{"formula": "TaMoSe2S2", "sg": "P3m1", "case": "4 + 4 superlattice", "xc": "rev-vdW-DF2", "formation energy [eV/atom]": -0.92}
{"formula": "MnCuCdIn", "sg": "P4mm", "xc": "r²SCAN", "remark": "doubtful: it includes the strain energy of another functional's geometry", "formation energy [eV/atom]": 0.06}
{"formula": "Co2Al2WTi", "sg": "Imm2", "case": "1/1 superlattice", "xc": "PBEsol", "remark": "doubtful: it includes the strain energy of another functional's geometry", "formation energy [eV/atom]": -0.31}
{"formula": "CdHgZn2Te4", "sg": "P3m1", "case": "1 + 1 superlattice", "xc": "LDA", "formation energy [eV/atom]": -0.31}
{"formula": "PbCdCs2Br6", "sg": "P4/mmm", "case": "2/2 superlattice", "xc": "PBEsol", "formation energy [eV/atom]": -1.38}
{"formula": "BiSbSe2Te", "case": "sheet", "xc": "PBE+D3(BJ)", "formation energy [eV/atom]": -0.17}
{"formula": "Y2AgRbF8", "sg": "P2/m", "case": "1/1 superlattice", "xc": "revTPSS", "remark": "doubtful: it includes the strain energy of another functional's geometry", "formation energy [eV/atom]": -3.32}
{"formula": "Mg2SnGeO6", "sg": "Cm", "case": "1 + 1 superlattice", "xc": "r²SCAN", "remark": "doubtful: it includes the strain energy of another functional's geometry", "formation energy [eV/atom]": -2.21}
{"formula": "ordered Mg0.5Cd0.5GeAs2", "sg": "I-4", "case": "1/1 superlattice", "xc": "SCAN", "formation energy [eV/atom]": -0.23}
{"formula": "ordered Mg0.5Cd0.5SiAsP", "sg": "P-4", "case": "2/2 superlattice", "xc": "PBEsol", "formation energy [eV/atom]": -0.25}
{"formula": "In6As4SbP", "sg": "P3m1", "case": "1/1 superlattice", "xc": "PBE", "remark": "doubtful: it includes the strain energy of another functional's geometry", "formation energy [eV/atom]": -0.19}
{"formula": "TaS2", "case": "2D form", "xc": "rev-vdW-DF2", "remark": "doubtful: it includes the strain energy of another functional's geometry", "formation energy [eV/atom]": -1.15}
{"formula": "NbSSe", "case": "2D form", "xc": "PBE", "remark": "doubtful: it includes the strain energy of another functional's geometry", "formation energy [eV/atom]": -0.99}
{"formula": "GaV2P", "sg": "P63/mmc", "xc": "PBEsol", "remark": "doubtful: it includes the strain energy of another functional's geometry", "formation energy [eV/atom]": -0.44}
{"formula": "ordered ZnTe0.25Se0.25S0.5", "sg": "Pm", "case": "2/2 superlattice", "xc": "PBEsol", "formation energy [eV/atom]": -0.63}
{"formula": "ordered PtSe0.5S0.5Te", "sg": "P3m1", "case": "1/1 superlattice", "xc": "rSCAN", "remark": "doubtful: it includes the strain energy of another functional's geometry", "formation energy [eV/atom]": -0.37}
{"formula": "Cd2Mn2AsPI2", "sg": "P3m1", "case": "2/2 superlattice", "xc": "PBE", "formation energy [eV/atom]": -0.06}
{"formula": "Mn2Cu2Cd2AlIn", "sg": "P4mm", "case": "1 + 1 superlattice", "xc": "LDA", "remark": "doubtful: it includes the strain energy of another functional's geometry", "formation energy [eV/atom]": 0.14}
{"formula": "BaMg2Bi2", "sg": "P-3m1", "xc": "PBEsol", "remark": "doubtful: it includes the strain energy of another functional's geometry", "formation energy [eV/atom]": -0.64}
{"formula": "SbGaSe2S", "case": "sheet", "xc": "PBE+D3(BJ)", "formation energy [eV/atom]": -0.33}
{"formula": "ordered K0.5Na0.5Ta0.5Nb0.5O3", "sg": "R3", "case": "2/2 superlattice", "xc": "SevenNet-l3i5 (machine-learned potential)", "formation energy [eV/atom]": -2.54}
{"formula": "TiHfBC", "sg": "Pc", "case": "2/2 superlattice", "xc": "PET-MAD-S 1.6 (machine-learned potential)", "remark": "doubtful: it relaxed to a cell whose proportions differ from the given one's by over 8%", "formation energy [eV/atom]": -0.69}
{"formula": "A15 Mo3Ge", "sg": "Pm-3n", "xc": "PBEsol", "remark": "doubtful: it includes the strain energy of another functional's geometry", "formation energy [eV/atom]": -0.20, "experimental value": "formation enthalpy = -21 kJ/mol"}
{"formula": "Cu4Ag2PtNi", "sg": "P4/mmm", "case": "1/1 superlattice", "xc": "PBEsol", "formation energy [eV/atom]": 0.05}
{"formula": "FeNi", "sg": "P-6m2", "xc": "WC", "remark": "doubtful: it includes the strain energy of another functional's geometry", "formation energy [eV/atom]": 0.00}
{"formula": "ordered Hg0.5Zn0.5S0.5Se0.5", "sg": "R3m", "xc": "PBE+D4", "remark": "doubtful: it includes the strain energy of another functional's geometry", "formation energy [eV/atom]": -0.45}
{"formula": "ordered Mg0.5Cd0.25Zn0.25Se0.5S0.5", "sg": "C2/m", "case": "2/2 superlattice", "xc": "r²SCAN", "formation energy [eV/atom]": -1.08}
{"formula": "SnPbSTe", "sg": "Pm", "case": "4 + 4 superlattice", "xc": "MACE-MPA-0 (machine-learned potential)", "formation energy [eV/atom]": -0.39}
{"formula": "InSc2N3", "sg": "Immm", "xc": "TPSS", "remark": "doubtful: it includes the strain energy of another functional's geometry", "formation energy [eV/atom]": -1.24}
{"formula": "MoSTe", "case": "sheet", "xc": "LDA", "formation energy [eV/atom]": -0.58}
{"formula": "Cd3SSeTe", "sg": "Cm", "xc": "r²SCAN", "remark": "doubtful: it includes the strain energy of another functional's geometry", "formation energy [eV/atom]": -0.69}
{"formula": "MoS2", "case": "2D form", "xc": "LDA", "formation energy [eV/atom]": -1.04}